Computed values

cubic Zr3Al intermetallic (Pm-3m, #221), aluminum-on-zirconium-site plus zirconium monovacancy pair by r2SCAN + transition-state theory with r2SCAN vibrations (remark: this method missed its lab check on diffusion in compounds) → base-10 logarithm of the defect diffusivity in cm²/s at 300 °C -11.5
the reaction SiBr2N(CH3)2* → SiBrN(CH3)2* + Br* on Si-terminated C54-TiSi2(111) by rev-vdW-DF2 (remark: not checked against measurements) → surface reaction energy ΔE, each adsorbate in its own cell 0.17 eV
the aqueous conversion of [Ni(OH)3(H2O)3] (octahedral, doublet) to [Ni(OH)3(H2O)2] (trigonal bipyramidal, quartet), balanced by liquid water by PBE0-D3(BJ)/SMD//B3LYP-D4 with no outer waters (remark: not checked against measurements) → standard Gibbs energy change at 25 °C -11.4 kJ mol⁻¹
H_i defect in amorphous In-Ga-Zn oxide, cation ratio In:Ga:Zn = 1:3:2 by HSE (remark: a learned potential made the glass; not checked against measurements; some of its traps are shallow in r2SCAN, and may ionise in a larger cell) → SD over sites of E(OH beside 2 trapped e⁻) − E(hydride) at q = -1 0.36 eV
polar Pca2₁ ZrO2 with cation-site Ta and anion-site N fractions of 12.5% and 6.25% respectively, stress-free, one quasi-random Zr28Ta4O60N4 cell, uniform polarization reversal with the polar and spacer layers swapping roles by r2SCAN+rVV10 (remark: the band's highest image may be no saddle; another path to the same state is lower) → V/N_cation at the transition state 36.00 Å³, theoretical band-gap energy (at the transition state) 3.9 eV
stepped 4H-SiC(000-1) surface with bilayer steps, H-terminated except at the reaction site, reaction C2H2(g) → C2H2* (addition to dangling bonds; one C atom bonds to each site) at an atom of a step's edge and a top atom bonded to it (bare Si and bare C), 2.62 nm² cell by r2SCAN+rVV10 → ZPE correction to the activation barrier, relative to the adsorbed state -0.02 eV, ZPE correction to the apparent activation barrier, measured from the separated reactants 0.02 eV, zero-point vibrational contribution to ΔE_ads in the pre-reaction state 0.04 eV, ZPE contribution to the overall reaction energy, from the separated reactants to the product 0.17 eV
amorphous InGaZnO4, Zn atom (with a share of the trapped electrons; neighbours O at 2.02, 2.04 and 2.13 Å; nearest metal In at 2.61 Å; 1.7 Å from the defect) at an O vacancy holding one H (charge -1; as H on metal; the missing O was bonded to 3 In and 1 Zn; nearest metals Zn at 1.7 Å, In at 2.0 Å, In at 2.3 Å, In at 2.3 Å and Zn at 3.0 Å) by r²SCAN (remark: a learned potential made the glass; it may ionize in a larger cell; metals trap two of the electrons, and in HSE06 such forms are almost never as stable as charge +1) → sphere-projected s population difference for the same atom (defective minus defect-free) 0.08
O_i defect in amorphous In-Ga-Zn oxide, cation ratio In:Ga:Zn = 1:4:1, at a site where it rests at charge 0 as a peroxide ion, with O bonded to Ga at 2.06 Å, In at 2.26 Å, Zn at 2.29 Å, and O bonded to Ga at 1.97 Å, In at 2.17 Å by HSE (remark: a learned potential made the glass; not checked against measurements, and a related check on crystals missed; one site in one model) → (0/-2) level relative to the valence band maximum 2.07 eV